At the DFT-r2SCAN level, Sr2RhPt3 (R-3m) shows a ρλ figure of merit along the worst transport axis of 20.1 ×10⁻¹⁶ Ω m².

At the DFT-r2SCAN level, CrN (P63/mmc) shows a TCW of -1130 K.

At the DFT-HSE06 level, Mn2TiV3(PO4)6 (P1) shows a magnitude of the largest Mn magnetic moment within atomic spheres of 4.36 μB and a magnitude of the largest V magnetic moment within atomic spheres of 1.52 μB.

At the r²SCAN+rVV10 level, BaCa3Se4 (P4/mmm) shows a single-crystal elastic constant C11 of 86.3 GPa, a single-crystal elastic constant C12 of 41.3 GPa, a single-crystal elastic constant C13 of 17.1 GPa, a single-crystal elastic constant C33 of 113 GPa, a single-crystal elastic constant C44 of 23.3 GPa and a single-crystal elastic constant C66 of 47.0 GPa.

At the r²SCAN+rVV10 level, Ba2Au2BiAs (P-6m2) shows an occupation n_6p per Bi atom of 4.3, a normalized first moment of the occupied Bi 6p projected density of states about EF of -2.64 eV, an occupation n_4s per As atom of 1.8, a normalized first moment of the occupied As 4s projected density of states about EF of -11.09 eV, an occupation n_4p per As atom of 4.4 and a normalized first moment of the occupied As 4p projected density of states about EF of -2.87 eV.

According to DFT-r2SCAN, Cs2TeO4 (Pnma) has an n-type DOS effective mass of 0.61 m0, an electron effective density of states (Nc) at 300 K of 1.2e+19 cm⁻³, a spacing of the two lowest CBs of 0.50 eV, an effective mass of a hole (m*h) of 16 m0, a DOS effective mass m*_DOS (holes) of 11 m0 and an effective density of states in the valence band at 300 K of 9.6e+20 cm⁻³.

At the r²SCAN+U level, Tl2CrF5 (P4/mmm) shows an average QTAIM charge of Tl of 0.89 e, an average QTAIM charge of Cr of 2.05 e and an average QTAIM charge of F of -0.77 e.

At the DFT-r2SCAN level, CaMgAuZn (F-43m) shows a free-carrier plasma energy without interband screening of 6.91 eV, an energy of the lowest plasmon mode of 11.49 eV, a Q_LSP (−ε′/ε″) at 633 nm of 3.3, a total solar absorptance of an opaque surface of 16 %, a T_vis of a 10 nm film of 49 % and an average interband contribution to Im(ε) in the 800–2500 nm range of 38.

According to DFT-r2SCAN, Y4Ga3 (R-3) has a formation energy per atom of -0.55 eV/atom.

According to DFT-r2SCAN, Zr2PdPtCu2In2 (P-4m2) has an average QTAIM charge of Zr of 1.63 e, an average QTAIM charge of Pd of -1.19 e, an average QTAIM charge of Pt of -1.63 e, an average QTAIM charge of Cu of -0.44 e and an average QTAIM charge of In of 0.23 e.

At the DFT-r2SCAN level, LaIrIn4Ga (P4/mmm) shows an absorptive part of the interband relative permittivity at 0.5 eV of 49, an absorptive part of the interband relative permittivity at 0.75 eV of 39, an absorptive part of the interband relative permittivity at 1 eV of 31, an absorptive part of the interband relative permittivity at 1.25 eV of 28, an absorptive part of the interband relative permittivity at 1.5 eV of 24 and an absorptive part of the interband relative permittivity at 2 eV of 24.

At the r²SCAN+rVV10 level, CsBi3Se5 (Pnma) shows an n-type DOS effective mass of 0.75 m0, an electron effective density of states (Nc) at 300 K of 1.6e+19 cm⁻³, a spacing of the two lowest CBs of 0.00 eV, an effective mass of a hole (m*h) of 2.1 m0, a DOS effective mass m*_DOS (holes) of 4.4 m0 and an effective density of states in the valence band at 300 K of 2.3e+20 cm⁻³.

At the DFT-r2SCAN level, Ca2Ni3RuP4 (P-4m2) shows a shortest Ni–P distance of 2.26 angstrom, a shortest Ru–P distance of 2.36 angstrom and a shortest Ca–P distance of 2.97 angstrom.

According to DFT-r2SCAN, Ti4GaC2Se (P-6m2) has an occupation n_3d per Ti atom of 2.8, a normalized first moment of the occupied Ti 3d projected density of states about EF of -2.59 eV, an occupation n_4s per Ga atom of 1.3, a normalized first moment of the occupied Ga 4s projected density of states about EF of -5.81 eV, an occupation n_4p per Ga atom of 2.3 and a normalized first moment of the occupied Ga 4p projected density of states about EF of -2.29 eV.

According to r²SCAN+rVV10, C8H8Br2O (P21) has an average QTAIM charge of C of 0.05 e, an average QTAIM charge of H of 0.12 e, an average QTAIM charge of O of -1.21 e and an average QTAIM charge of Br of -0.08 e.

According to DFT-r2SCAN, SrMgAgAu2 (I-4m2) has a reflection dip wavelength λ_dip of 610 nm and a reflectivity at the bottom of the spectral dip of 63 %.